Computed values

formula; space group; system; functional; minimum optical phonon frequency ω_min at the Γ point (imaginary modes negative) [1/cm]
VPd5; Cmmm; -; HSE06; 112.8
La6AsP3Se2; C2; +2.4% biaxial strain parallel to (100); PET-OMat-S (machine-learned potential); 83.70